Formula; Symmetry; Case; Theory; Remark; Result
PtCoOSe; R3m; (11-20) surface, 7.9 Å film; PBE+U; -; electronic density of states near the Fermi level (within about 0.2 eV) 0.206 states/eV per atom
AlGaIn2N4; I-42m, #121; V_{Ga}⁰, 32-site supercell, all Δμ = 0 relative to the elemental phases; PBEsol; doubtful: it includes the strain energy of another functional's geometry; energy of formation 6.76 eV
bcc Mo; -; Fe_{Mo}, dopant: Fe, 6.25%; PBE; -; "unit-cell parameter a 3.147 angstrom; mean distance between the dopant and its 8 nearest neighbours 2.719 angstrom; volume change per atom -1.488 %"
AgCuNiSn; F-43m, #216; -; PBE; -; "unit-cell parameter a 6.269 angstrom; D_calc 9.405 g/cm^3; average distance from each atom to its closest neighbor 2.715 angstrom; smallest interatomic separation 2.715 angstrom"
IrO4Ti (010); Cmmm, #65; t_film = 9.8 Å; PET-OMAD-S (machine-learned potential); -; E_surf 0.92 J m-2
AlKO6Ti2 (110); Amm2, #38; t_film = 4.3 Å; PBEsol; -; "average distance from each atom to its closest neighbor 1.836 angstrom; slab thickness between the outermost nuclei 3.423 angstrom; smallest interatomic separation 1.676 angstrom"
ordered Ta1.5Nb1.5W; Pmmm, #47; -; r2SCAN; -; calculated energy gap 0.00 eV
YScB4; Pmmm; -; PBEsol; -; atomic volume 10.9 A^3/atom
Ga2CS; R3m; -; HSE06@PBE; -; "calculated widest gap in the density of states around EF 1.662 eV; calculated highest occupied to lowest unoccupied eigenvalue gap 1.662 eV"
NiPd; R-3m, #166; -; PW91; -; net magnetic moment μ 0.52 μ_B/atom
diamond cubic Si; Fd-3m; (111) surface, 18.8 Å film, hydrogen-capped; LDA; -; surface formation energy with respect to the bulk and H2 molecules 0.017 J m-2
rutile VO2; P42/mnm; (001) surface, 4.2 Å film; r2SCAN; doubtful: it includes the strain energy of another functional's geometry; E_surf 1.80 J m-2
BiNaO6Ti2; C2/m, #12; -; PBE; -; avg. NN distance (Ti) 1.739 angstrom
GeSc2SeTe3; -; neutral Ge vacancy in a sheet, 28-atom cell, from the pure elements; LDA; doubtful: it includes the strain energy of another functional's geometry; energy of formation 1.84 eV
β-N4Si3 (0001); -; t_film = 7.3 Å; rev-vdW-DF2; -; ionization potential 6.11 eV
orthorhombic BaCl2 (001); -; t_film = 4.7 Å; PBEsol; -; ionization potential 7.75 eV